First-principles data

r2SCAN predicts that Nb6RhIr (space group Pm-3) has a Vzz(Nb) of 9.18 ×10²¹ V/m², a Nb quadrupolar asymmetry parameter ηQ of 0.16, a Nb quadrupolar coupling constant CQ (absolute value) of 71.0 MHz, a highest ν_NQR(Nb) of 11.8 MHz, a Vzz(Rh) of 0.00 ×10²¹ V/m² and a Vzz(Ir) of 0.00 ×10²¹ V/m².
r2SCAN gives Zr2FePdSb2 (space group I-42d) a formation energy per atom of -0.72 eV atom⁻¹.
r2SCAN gives tetragonal HfIrPtZn (space group No. 119) a modulus of rigidity (G) of 84.6 GPa, a Young's modulus E of 225 GPa, a Poisson's ratio of 0.33, a mass per unit volume of 16.7 g/cm^3, a bulk modulus −V(∂P/∂V) of 216 GPa and a Ranganathan–Ostoja-Starzewski anisotropy index of 0.90.
r2SCAN predicts that cubic YAg4Al (space group No. 216) (remark: metallic, and in good metals electrons carry most of the heat) has a Pugh's ratio B/G of 2.48, a vl of 4.35 km/s, a transverse elastic wave velocity vt of 2.23 km/s, a vm of 2.50 km/s, a Debye characteristic temperature of 277 K and a lower limit of lattice thermal conductivity of 0.68 W m⁻¹ K⁻¹.
r2SCAN predicts that ScAgGa2 (space group Cmcm) has a L* value of 79, a CIELAB red-green coordinate a* of 0.00, a b* of 4 and a chroma C* of 4.
r2SCAN gives HfNi5 (space group F-43m) an unscreened plasma frequency of 2.84 eV, an rms electron group velocity at EF of 2.22 ×10⁵ m/s, a product of resistivity and mean free path of 16.8 ×10⁻¹⁶ Ω m² and a transport spin polarization of 17 %.
r2SCAN gives CaRh2B2N (space group I4/mmm) a ratio of absorption cross-section to particle volume for a small sphere suspended in water at wavelengths of 400 to 700 nm of 19 μm²/μm³ and a ratio of absorption cross-section to particle volume for a small sphere suspended in water at wavelengths of 700 to 1350 nm of 6.2 μm²/μm³.
r2SCAN+rVV10 shifted to the HSE06 gap predicts that trigonal Ra3P2S8 (space group No. 164) has a RI (long-wavelength limit) of 2.19, an ion-clamped dielectric constant of 4.80, a n(589 nm) of 2.27, a Δn (long-wavelength limit) of 0.042, a 589 nm birefringence of 0.046 and an Abbe no. of 22.
r2SCAN+rVV10 predicts that GdYBr6 (space group C2) has a minimum Y–Br interatomic distance of 2.79 Å and a minimum Gd–Br interatomic distance of 2.82 Å.
r2SCAN predicts that cubic Sr6In2N (space group No. 225) has a Sr local moment of 0.04 μB and an In local moment of 0.31 μB.
r2SCAN predicts that SrSn2Ge2 (space group P-3m1) has a reflectance at 450 nm of 61 %, a reflectance at 550 nm of 59 %, a reflectance at 633 nm of 55 % and a reflectance at 650 nm of 54 %.
HSE06 gives rhombohedral C15H21Br3 (space group No. 146) a calculated lowest direct bandgap of 4.52 eV and a bandgap calculated with spin–orbit coupling (SOC) of 4.47 eV.